Computed values

## gaseous butanethiol (BuSH), S atom (bonded to H and C), isolated molecular species
CCSD(T) with a fixed core hole on r²SCAN+rVV10 geometries results
core-level S 2p3/2 binding-energy shift (relative to S bonded to 2 H in gaseous H2S): -1.05 eV

## clean (101)-oriented anatase-type TiO2 surface, S atom (bonded to H and C, and to Ti of the surface) of intact adsorbed EtSH, adsorbed at an areal density of 0.86/nm²
r²SCAN ΔSCF on r²SCAN+rVV10 geometries results
remark: not checked against measurements
core-level S 2p3/2 binding-energy shift (relative to S bonded to H and C in gaseous EtSH): -0.20 eV
initial-state part of the S 2p3/2 shift (relative to S bonded to H and C in gaseous EtSH): 1.43 eV
final-state (screening) part of the S 2p3/2 shift (relative to S bonded to H and C in gaseous EtSH): -1.63 eV